Simulation summary

CuInSiS4 (I-4, no. 82); r2SCAN+rVV10; formation energy per atom: -0.7 eV atom⁻¹
Mg2CoNi3 (P63/mmc, no. 194); r²SCAN; formation energy per atom: -0.1 eV atom⁻¹
strontium oxide (SrO) (P63/mmc, no. 194); r²SCAN; formation energy per atom: -2.9 eV atom⁻¹ [lab value: SrO (rock salt, Fm-3m): formation enthalpy = -141 kcal/mol]
Be2P2O7 (Pnma); r²SCAN; formation energy per atom: -2.6 eV atom⁻¹
Sr2MgCl6 (P-3); r2SCAN+rVV10; formation energy per atom: -2.7 eV atom⁻¹
Ag2Hg2SiSe3S2 (C2, no. 5); r²SCAN; formation energy per atom: -0.3 eV atom⁻¹
BaPt3O6 (Cmmm); r²SCAN; formation energy per atom: -1.1 eV atom⁻¹
monoclinic InGaO3 (C2/m, no. 12); PBEsol; formation energy per atom: -1.8 eV atom⁻¹
NiZrTe (P-3m1, no. 164); r²SCAN; formation energy per atom: -0.6 eV atom⁻¹
LaLuTeO6 (P212121, no. 19); r²SCAN; formation energy per atom: -2.8 eV atom⁻¹
La3AsN (R-3, no. 148); r²SCAN; formation energy per atom: -1.2 eV atom⁻¹
V16AlSi14As17 (Cmm2, no. 35); r²SCAN; formation energy per atom: -0.4 eV atom⁻¹
LaCuTe2 (R-3m, no. 166); r2SCAN+rVV10; formation energy per atom: -0.9 eV atom⁻¹
Th3C4Sb (I-42m, no. 121); r2SCAN+rVV10; formation energy per atom: -0.4 eV atom⁻¹
OsBe5 (F-43m); r²SCAN; formation energy per atom: -0.2 eV atom⁻¹
tin tungstate (SnWO4) (C2/c, no. 15); r²SCAN; formation energy per atom: -1.9 eV atom⁻¹ [lab value: SnWO4 (phase not stated): formation enthalpy = -1163 kJ/mol (298 K)]
Li2Cd29Sn2Te32 (P-4m2, no. 115); r²SCAN; formation energy per atom: -0.5 eV atom⁻¹
zinc-blende AlAs (F-43m); r²SCAN; formation energy per atom: -0.6 eV atom⁻¹ [lab value: formation enthalpy = -116.3 kJ/mol, or -0.6027 eV/atom (298.15 K)]
LiCu2SbS4 (I-42m, no. 121); HSE06+D3; formation energy per atom: -0.5 eV atom⁻¹
barium aluminum niobate (Ba2AlNbO6) (P-3m1, no. 164); r²SCAN; formation energy per atom: -3.2 eV atom⁻¹
Zr3O3N2 (Cmcm, no. 63); r2SCANh; formation energy per atom: -2.9 eV atom⁻¹
ordered Ba0.5Ca0.5Er3Co7Si7 (Pmma, no. 51); r²SCAN; formation energy per atom: -0.7 eV atom⁻¹
Ag2Hg2TiF18 (P-3, no. 147); r2SCAN+rVV10; formation energy per atom: -1.7 eV atom⁻¹
YV7O19 (P63mc); r²SCAN; formation energy per atom: -2.6 eV atom⁻¹